A surface In atom (bonded to 3 P, and to F of the adsorbate; 0.4 Å below the adsorbate-free surface's top heavy atom; one of 2 alike) beside reacted SF6 (split into F3S (with no bond to the surface), 2 × F (on In) and F (on P)) on clean InP(110) surface (at a coverage of 0.68/nm²) was studied in HSE06 ΔSCF on r2SCAN+rVV10 geometries (remark: its lab check passed, but had no case like this; other products may be lower), where its In 3d5/2 relative binding energy (substrate line set to zero) equals 0.21 eV.